- gas-phase dissociative electron attachment e⁻ + Mo(NtBu)2(NMe2)2 → Mo(NtBu)(NMe2)2 + NtBu⁻: ωB97M-V//ωB97X-D3(BJ) (remark: not checked against measurements; a ground state's spin is unsure) thermodynamic threshold (T = 0 K) 4.41 eV
- amorphous indium-gallium oxide (1:5 In:Ga), O atom (neighbours Ga at 1.88 Å (which has 4 O), Ga at 1.88 Å (3 O), Ga at 1.97 Å (5 O); 2.94 Å from the defect) at an O vacancy (charge +1; the missing O was bonded to 1 In and 2 Ga; nearest metals Ga at 1.8 Å, Ga at 2.0 Å, In at 2.1 Å, Ga at 3.6 Å and Ga at 3.6 Å): LAK on r²SCAN geometries (remark: a learned potential made the glass; this form is never the stable one in HSE06) local s spin magnetization inside the PAW sphere 0.005 electrons, spin-up minus spin-down p occupancy of the atom's PAW sphere 0.050 electrons
- CH2NH2* → CH2* + NH2* on Al/Co-terminated CoAl(110): harmonic transition-state theory on rev-vdW-DF2 (remark: this method missed its lab check on barriers) log10(kf/s⁻¹) at 200 °C 7.1, log10(kf/s⁻¹) at 300 °C 8.3, log10(kf/s⁻¹) at 400 °C 9.1, log₁₀(k_−1/s⁻¹), reverse step, per site with θ = 1 for each reacting adsorbate, T = 300 °C 3.8
- freestanding nanosheet of polar Pmn2_1-phase HfO2 with (010) faces and 2 cation layers, Miller indices referred to a 3.4 × 5.1 × 3.8 Å cell, clean surface: PBEsol on r²SCAN+rVV10 geometries (remark: not checked against measurements) surface energy σ (mean of both faces) 0.86 J m⁻², ΔE_tot w.r.t. the bulk P21/c phase 811.2 meV per cation, energy of the parent bulk crystal relative to the bulk monoclinic (P21/c) phase 115.1 meV per cation, absolute value of the vacuum-level discontinuity across the film 0.00 eV
- Ni segregant at the Ti-terminated Rh(111)/TiN(111) coincidence interface, solute on the most open Rh site, one per 1.00 nm², 16:13 cell match, 13.9° rotation, TiN strain -0.4% and -0.4%: DFT (r2SCAN) (remark: not checked against measurements; an idealized interface, with no sites tried inside the TiN) segregation energy from substitutional solution in bulk rhodium (negative when the solute is bound) 0.09 eV
- a-Si3N4 with an areal density of 4.3 per nm² for NH2 and 4.3 per nm² for NH, SiH3(NSi2H6) adsorbed, 1.16 nm² surface unit cell: optB88-vdW//r²SCAN+rVV10 (remark: not checked against measurements; one patch of a glass that a learned potential made; the slab has a lower form) molecular adsorption energy, E(surface + molecule) − E(surface) − E(molecule) -0.81 eV
- dehydrated amorphous SiO2 surface exposing strained silicon atoms and bearing 1.4 free OH groups per square nanometer, In atom (in C2H6In; bonded to 2 C, and to O of the surface) of reacted InMe3 (split into C2H6In (on O) and CH3 (on Si)), 0.69 nm⁻² coverage: r²SCAN ΔSCF on r²SCAN+rVV10 geometries (remark: not checked against measurements; one small patch, and a learned potential made the glass; the surface is metastable, as it has a lower form; other products may be lower) In 3d5/2 binding energy shift relative to In bonded to 3 C in gas-phase trimethylindium 0.57 eV, initial-state part of the In 3d5/2 shift (relative to In bonded to 3 C in gaseous InMe3) 1.22 eV, final-state (screening) part of the In 3d5/2 shift (relative to In bonded to 3 C in gaseous InMe3) -0.65 eV
- pyrrole adsorbed on a free monolayer of MoS2, coverage 0.72 per nm², intact: r²SCAN+rVV10 shortest nonbonded distance from N of the adsorbed species to S of the substrate surface 3.22 Å
- C_i near the SiO2/4H-SiC interface, polar (0001) and (000-1) faces, 4.2 Å into the 4H-SiC from interface 1, the Si face, (0001), of 4H-SiC against SiO2, bonded to 1 C + 2 Si at charge +2, bonded to 1 C + 3 Si at charge -2: hybrid DFT (HSE06) (remark: one site in one model; its depth differs with its charge; this method missed its lab check) isotropic C-13 hyperfine parameter of the atom with the largest spin population, charge -1 39.3 MHz
- O interstitial in amorphous In-Ga-Zn-O (In:Ga:Zn = 1:1:2), at a site where it rests at charge 0 as a peroxide ion, with O bonded to Ga at 2.14 Å, Zn at 2.16 Å, In at 2.22 Å, and O bonded to Ga at 1.91 Å, Zn at 2.10 Å, Zn at 2.11 Å: DD-PBE0 (remark: a learned potential made the glass; not checked against measurements, and a related check on crystals missed; a single hole may be bound too weakly; one site in one model) effective U parameter (correlation energy) -0.82 eV
- amorphous In-Ga-Zn oxide (In:Ga:Zn = 2:1:1), Ga atom (bonded to 6 O; 3.99 Å from the defect) at an O vacancy holding one H (charge -1; as H on metal; the missing O was bonded to 3 In and 1 Zn; nearest metals Zn at 1.9 Å, In at 2.2 Å, In at 2.2 Å, In at 2.8 Å and Zn at 3.5 Å): DFT (r2SCAN) (remark: such values missed their lab check; a learned potential made the glass; it may ionize in a larger cell; metals trap two of the electrons, and in HSE06 such forms are almost never as stable as charge +1; the sign means little, as η is near 1) gallium-71 quadrupolar coupling C_Q 6.5 MHz, asymmetry ηQ of the quadrupole coupling tensor 0.98
- polar orthorhombic (Pca21) ZrO2 with Al on 6.25% of the cation sites and compensating vacancies on 1.56% of the O sites, with the dopants filling adjacent cation planes in turn, normal to the polar phase's b axis, stress-free, Zr30Al2O63 cell, single domain, axis 1 the long one and 3 along the polarization as counted from fluorite: DFT (r2SCAN) (remark: not checked against measurements) piezoelectric strain coefficient d33 -2.8 pm/V, piezoelectric strain coefficient d31 -6.2 pm/V, piezoelectric strain coefficient d32 -2.4 pm/V, piezoelectric strain coefficient d15 -5.4 pm/V, piezoelectric strain coefficient d24 12.9 pm/V, effective d33,f of a film clamped by its substrate, along c -4.74 pm/V
- a free-standing (101) film of 6 cation layers cut from tetragonal (P42/nmc) HfO2, indexed on a 3.6 × 3.6 × 5.2 Å cell, bare, doped with 1 Nb for Hf and 1 N for O per 45 Å² cell, dopants in the second cation layer: PBEsol on r²SCAN+rVV10 geometries (remark: not checked against measurements; the doped film is only metastable) solution energy (taking up monoclinic NbON and giving off monoclinic HfO2) 0.453 eV per Nb, doping-induced change in the vacuum level difference (dopant-side surface minus opposite surface) 0.00 eV
- the gas-phase dissociation RuCp(dmpd)⁺ → Ru(dmpd)⁺ + Cp, dmpd: 2,4-dimethylpentadienyl: ωB97M-V//ωB97X-D3(BJ) (remark: not checked against measurements) D(0 K) 4.31 eV
- clean Cu(111), RuO4 adsorbed on a full inhibitor layer of methanesulfonic acid (bound by MeSO3H → CH3SO3* + ½ H2; 5.4 per nm²), less one molecule per cell,, 1.48 nm² slab cell, gas phase at 10 Pa: transition-state theory on rev-vdW-DF2//r²SCAN+rVV10 (remark: not checked against measurements; the inhibitors move aside, over an unknown barrier; the reference layer relaxed to a lower form; with estimated vibrations) log10 θeq of the intact molecule at 250 °C, neglecting reactions -1.1
- gas-phase dissociative ionization e⁻ + LaH(OMe)2 → LaH(OMe) + OCH3⁺ (rearranged) + 2 e⁻: B2GP-PLYP-D3(BJ)//ωB97X-D3(BJ) (remark: not checked against measurements) thermodynamic threshold (T = 0 K) 11.96 eV
- amorphous In-Zn oxide (In:Zn = 1:2), Zn atom (bonded to 3 O; to 4 O without the defect; 2.76 Å from the defect) at interstitial H (charge -1; as a hydroxyl; nearest metals Zn at 2.5 Å, Zn at 2.5 Å, In at 2.5 Å, Zn at 2.6 Å and Zn at 2.8 Å): DFT (r2SCAN) (remark: not checked against measurements; a learned potential made the glass; metals trap two of the electrons, and in HSE06 such forms are almost never as stable as charge +1; without the cell's charged background, about 0.2 eV higher per unit of positive charge; with the core hole its sign may differ) initial-state Zn 1s binding energy relative to the average for zinc in the defect-free film 0.63 eV, initial-state contribution to the Zn 1s binding energy shift, referenced to the same atom with no defect present 0.84 eV
- gaseous SiBr(NMe2)2, name: bromobis(dimethylamido)silicon: ωB97X-D3(BJ) min. Hirshfeld spin pop., single NMe2 ligand 0.09, highest Hirshfeld fragment spin population among the dimethylamido ligands 0.14
- P63mc phase of ZnO incorporating 2.6×10²¹ B atoms per cm³ in place of 6.25% of its Zn atoms, neutral dopants arranged periodically, fixed undoped r2SCAN cell, without spin-orbit interaction: TASK on r²SCAN geometries (remark: the same calculation in HSE06 missed its lab check) Burstein–Moss shift ΔEBM (undoped host, rigid bands, same electron concentration) 1.948 eV, m*_opt (undoped host, rigid bands, same electron concentration) 0.559 m₀, unscreened ħω_p (undoped host, rigid bands, same electron concentration) 2.55 eV
- L12 Ir3Ti (#221), r2SCAN-relaxed structure: r²SCAN + SOC Fermi velocity averaged over the Fermi surface 5.31 ×10⁵ m/s
- Sb-doped Ge (Fd-3m, 8.1×10²⁰ cm⁻³, 1.85 at.% substitutional Sb), periodic array of neutral dopants, at the undoped r2SCAN lattice, conduction band edge taken at L: DFT (r2SCAN) (remark: the same calculation in HSE06 missed its lab check) Δm*_opt/m*_opt due to SOC (rigid-band undoped host, same electron count) 0.0 %
- a free-standing (111) film of 3 cation layers cut from polar orthorhombic (Pca21) Hf0.5Zr0.5O2, polar axis c, Hf and Zr in alternate planes, with 1 × (F⁻ added on the positive face and O replaced by F on the negative face) per 45 Å² cell: one-shot HSE06 on r²SCAN+rVV10 orbitals and geometries (remark: not checked against measurements; the k-mesh can miss a band edge) ionization energy I at the face with positive polarization charge 8.14 eV, IP on the negative side of the polarization 7.76 eV, E_vac − E_CBM at the positive polar face 2.63 eV, E_vac − E_CBM at the negative polar face 2.24 eV, computed bandgap energy (counting any surface states) 5.51 eV
- α-Al2O3 (#167), P on the Al site, charge +1, spin 1/2, about C3 symmetry, nucleus: O with 3 Al at 1.81 to 1.94 Å, 2.23 Å from the atom with the most spin, mean of 3 alike: DD-PBE0 on HSE06 geometries (remark: this charge is never the stable one) ¹⁷O Fermi contact term -72.5 MHz, b(¹⁷O) in A∥ = a + 2b -17.3 MHz, CQ(¹⁷O) 2.18 MHz, ∫(ρ↑ − ρ↓) dV over the atom's Voronoi cell 0.105 electrons
- wurtzite AlN co-doped with Zn (8.33% of cation sites) and Ge (8.33% of cation sites), stress-free, Al40Zn4Ge4N48 SQS supercell, one configuration: r²SCAN+rVV10 effective coordination number around Al 3.9, mean bond length at Al sites 1.886 Å, effective coordination number around Zn 4.0, mean bond length at Zn sites 2.017 Å, effective coordination number around Ge 4.0, mean bond length at Ge sites 1.877 Å
- amorphous form of Ga2O3, O atom (bonded to 3 Ga; 3.30 Å from the defect) at an O vacancy holding two H (charge 0; as two H on metals; the missing O was bonded to 3 Ga; nearest metals Ga at 1.6 Å, Ga at 1.8 Å, Ga at 2.7 Å, Ga at 2.8 Å and Ga at 3.4 Å): DFT (r2SCAN) (remark: not checked against measurements; a learned potential made the glass; with the core hole its sign may differ) initial-state O 1s binding energy relative to the average for oxygen in the defect-free film -0.29 eV, initial-state contribution to the O 1s binding energy shift, referenced to the same atom with no defect present -0.44 eV
- B-Ta2O5, Ag interstitial defect: r²SCAN with HSE06 band edges (remark: a lower state may be missing) ZPL position for electron capture by a center of charge +2 3.34 eV, relaxation energy for electron capture in charge state +2 1.23 eV, mean energy of the phonons coupled to electron capture by a center of charge +2 53 meV, classical barrier for nonradiative electron capture in the +2 charge state 0.90 eV, emission FWHM at 300 K for electron capture in charge state +2 0.69 eV
- reaction Rh(EtCp)(CO)2* + O* → Rh(EtCp)(CO)* + CO2* on Rh(111): rev-vdW-DF2 (remark: this method missed its lab check) activation barrier from reactants adsorbed at infinite separation 1.30 eV
- pristine InP (110) facet, F atom (bonded to In of the surface) of reacted F2 (split into F (on P) and F (on In)), 0.68 nm⁻² coverage: HSE06 ΔSCF on r²SCAN+rVV10 geometries (remark: its lab check passed, but had no case like this; other products may be lower) F 1s binding energy (referenced to the vacuum level of the adsorbate-free surface, calibrated to one measured line) 687.26 eV
- H loss from cyclo[CCHCHCH(O)CHCH]* to the surface, giving cyclo[CCCHCH(O)CHCH]* + H*, on Ru(10-15): harmonic transition-state theory on RPBE//rev-vdW-DF2 log10(kf/s⁻¹) at 200 °C 5.4, log10(kf/s⁻¹) at 300 °C 6.8, log10(kf/s⁻¹) at 400 °C 7.8, log₁₀(k_−1/s⁻¹), reverse step, per site with θ = 1 for each reacting adsorbate, T = 300 °C 6.1
- an isolated pair of neutral N and Zr atoms, lowest electronic state found, head-on collision, by centre-of-mass energy: scalar-relativistic ωB97M-V (remark: not checked against measurements) r_min at 1 eV 1.289 Å, r_min at 3 eV 1.252 Å, r_min at 10 eV 1.160 Å, r_min at 30 eV 1.021 Å, r_min at 100 eV 0.826 Å, r_min at 300 eV 0.626 Å
- Mg/Sn co-substituted AlN in the layered hexagonal phase, kept flat, with cation-site fractions of 4.17% and 4.17%, respectively, stress-free, Al44Mg2Sn2N48 SQS supercell, one configuration: r²SCAN+rVV10 cell volume normalized per cation site 19.92 Å^3, ratio of lattice constants c/a 1.263
- CH3C(CH3)NH(ads) on Mo(111): RPBE//rev-vdW-DF2 (remark: the same calculation in rev-vdW-DF2 missed its lab check) Ead (negative = bound) -0.84 eV, ΔEf (vs. CH4(g), NH3(g), H2(g)) 2.64 eV